When SnGeSc2Te5 [No. 8] is calculated with revPBE (remark: doubtful: it includes the strain energy of another functional's geometry), the energy of mixing ΔE_mix (reference states: Ge2Sc2Te5 and Sn2Sc2Te5, both in space group Cm) is 2.982 meV per atom.